First-principles data

formula & system & method & remark & result \\
\hline
amorphous indium zinc oxide with an atomic In:Zn ratio of 2:1 & In atom (bonded to 5 O; 2.67 Å from the defect) at interstitial H (charge -1; as a hydroxyl; nearest metals Zn at 2.5 Å, Zn at 2.6 Å, Zn at 2.6 Å, In at 2.7 Å and In at 2.8 Å) & DFT-r2SCAN & such values missed their lab check, which had only other elements; a learned potential made the glass; it may ionize in a larger cell; metals trap two of the electrons, and in HSE06 such forms are almost never as stable as charge +1 & C_Q(¹¹⁵In) -123 MHz; quadrupolar asymmetry 0.60 \\
fluorite ceria & Pt_{Ce} center & r²SCAN with HSE06 band edges & - & ZPL position for electron capture by a center of charge -1 1.95 eV; Franck–Condon shift for electron capture at charge -1 0.51 eV; average phonon energy for electron capture in charge state -1 62 meV; lower limit of the Huang-Rhys parameter for electron capture at q = -1 8.3; classical barrier height Eb for radiationless electron capture at defect charge -1 1.01 eV; PL band width W(300 K) for electron capture by the -1 state 0.46 eV \\
B1 MgO in which 2 Mg atoms are replaced by Sc and 2 more by Li, in 16 formula units & most stable configuration found, fully relaxed, C2/m symmetry, pseudocubic a ≤ b ≤ c & DFT-PBEsol & not checked against measurements & unit cell parameter a 4.207 angstrom; lattice parameter b 4.242 angstrom; c lattice parameter 4.242 angstrom; V per formula unit 18.93 Å³; largest deviation of α, β or γ from 90° 0.1 degrees \\
GaAs (gallium arsenide) & Vac_{Ga}-Si_{As} complex, most stable geometry for each charge state & DFT-HSE06 & the pair may not be bound; a charge isn't stable at this strain & Ev-referenced -2/-3 charge-state transition energy at +2% biaxial strain in the (001) plane, most favourable orientation 1.020 eV \\